First-principles data

An O atom (bonded to 3 Ga; 2.68 Å from the defect) at interstitial H (charge -1; as H on metal; nearest metals Ga at 1.8 Å, In at 2.0 Å, In at 2.7 Å, In at 3.0 Å and Ga at 3.0 Å) in amorphous phase of In-Ga-Zn-O with 2:2:1 cation stoichiometry was studied in LAK on r2SCAN geometries (remark: such values missed their lab check; a learned potential made the glass; usually not the lowest form at this charge), where its quadrupole coupling C_Q of ¹⁷O equals 5.29 MHz.

Within r2SCAN+rVV10, Cd-doped monoclinic ZrO2 (P21/c) with Cd on 9.38% of cation sites and charge-compensating vacancies on 4.69% of O sites (stress-free, one quasi-random Zr29Cd3O61 cell) is found to have a mean static permittivity (at fixed strain) of 19.9, a lowest principal static permittivity (at fixed strain) of 17.4, a middle principal static permittivity (at fixed strain) of 20.4 and a highest principal static permittivity (at fixed strain) of 21.9.

Within RPBE on r2SCAN geometries, an additional gold atom in the amorphous Ti42Si8N50 matrix (relaxed from the largest voids, mean over sites) (remark: the same calculation in r2SCAN missed its lab check; a learned potential made the glass; the glass settled further at some sites; single hops understate the barrier to diffusion) is found to have a barrier of the easiest single hop of 1.77 eV and a solution energy at the easiest hop's saddle (against bulk Au) of 2.51 eV.

a pair of neutral Na and Rb atoms in vacuum (lowest electronic state found, spin-unrestricted) was studied in scalar-relativistic ωB97M-V (remark: unlike r2SCAN's), where its net number of unpaired spins (0.8 Å apart) equals 0.00.

Within DFT-HSE06, monoclinic Hg2AsF6 (C2/m, no. 12) (r2SCAN structure, axes a < c < b) (remark: without dispersion, so weakly bound layers or chains may lie too far apart) is found to have a product ρλ of resistivity and mean free path (constant mean free path, from the conductivity's mean over directions) of 55.3 ×10⁻¹⁶ Ω m².

Within rev-vdW-DF2, splitting of chemisorbed MoF5 into adsorbed MoF4 and a fluorine adatom on Si-terminated Mo3Si(110) (remark: further bonds break past the saddle) is found to have a Mo-F distance in the transition state (breaking bond) of 2.96 Å, a magnitude of the transition state's imaginary frequency (rigid slab) of 60 cm-1, a net Bader charge on the adsorbate in the transition state of -2.37 e and a zero-point correction to the forward barrier of -0.02 eV.

an unsupported (111) nanosheet comprising 5 cationic layers of orthorhombic Pca21-Hf0.5Zr0.5O2 (polar axis c, Hf and Zr in alternate planes, with 4 × (O added as a peroxide) on each face per 45 Å² cell) was studied in one-shot HSE06 on r2SCAN+rVV10 orbitals and geometries (remark: this method missed its lab check; the k-mesh can miss a band edge), where its ionisation energy (from the bulk band edge, polarization's positive face) equals 8.22 eV and its ionisation energy (from the bulk band edge, polarization's negative face) equals 9.33 eV.

a Si dangling bond (back-bonded to two Ge and one O) near the HfO2/SiO2/Si0.75Ge0.25(001) interface with Si0.75Ge0.25 strained to Si (0.4 Å into the Si0.75Ge0.25 from interface 4, the lower (001) face of Si0.75Ge0.25 against SiO2, total charge 0, reaction: Si• + H2 → Si-H + H) was studied in DFT-HSE06 (remark: one path at one site in one model; the released atom ends up bonded, not free; this method missed its lab check), where its energy of the initial state relative to the neutral dangling bond alone and H2 in the gas equals -0.11 eV, its energy of the transition state relative to the neutral dangling bond alone and H2 in the gas equals 0.89 eV and its reaction energy from separated reactants to separated products equals 0.89 eV.

Within DFT-r2SCAN, Fd-3m Ge_(1−x)Bi_x with x = 0.781% (3.4×10²⁰ substitutional Bi atoms per cm³) (periodic array of neutral dopants, at the undoped r2SCAN lattice, no spin-orbit coupling, conduction band edge taken at L) (remark: not checked against measurements) is found to have a shift on doping of the lowest level into which the conduction band edge splits of -0.144 eV, a spectral weight of the lowest level into which the conduction band edge splits of 17 %, a shift on doping of the second-lowest level into which the conduction band edge splits of -0.019 eV and a spectral weight of the second-lowest level into which the conduction band edge splits of 75 %.

Si–O bond cleavage in Si(OH)3-OSiH3 (a cluster model of SiO2) by HF together with H3O⁺ in aqueous solution (3 further explicit waters, etchant at 1 mol/L, its parts already together, associative path) was studied in r2SCAN-D4/SMD//B3LYP-D4 (remark: this method missed its lab check), where its Gibbs energy of the product complex relative to the separated reactants (25 °C) equals 12.6 kJ/mol.

The reaction C4H10O3P* + H2O → BuPO3H2 + OH* at a full inhibitor layer of butylphosphonic acid (bound by BuPO3H2 + OH* → PC4H10O3* + H2O; 4.7 per nm²) on a-Ta2O5 with an OH site density of 4.7 sites/nm² (1.27 nm² cell, gas at 10 Pa) was studied in transition-state theory on rev-vdW-DF2//r2SCAN+rVV10 (remark: r2SCAN+rVV10 missed its lab check on layers' densities and losses; a higher saddle may lie on the way; no saddle was found; one patch of a glass that a learned potential made; the barrier from the intact adsorbed state is unknown; the reference surface relaxed to a lower form; the slab has a lower form), where its log10 of the reaction probability per collision (250 °C) equals -6.7.

Within optB88-vdW//rev-vdW-DF2, Ir(MeCp)(cod) adsorbed on Ir(111) precovered with 5.6 NH per nm² (1.61 nm² cell, cod: 1,5-cyclooctadiene) (remark: the same calculation in rev-vdW-DF2 missed its lab check on clean surfaces; the layer has a lower arrangement that the search missed; the search may have missed a lower arrangement of the layer) is found to have an adsorption energy (negative if bound) of -1.30 eV.